{"compound": "bcc Mo Σ5 (210)[001] symmetrical tilt grain boundary containing Ti", "system": "1.13 solute atoms/nm²", "method": "RPBE", "remark": "the same calculation in r2SCAN missed its lab check; the solute's site lies off the boundary plane", "segregation energy from its most stable site in bulk Mo (negative if bound) (most stable site) [eV]": 0.05}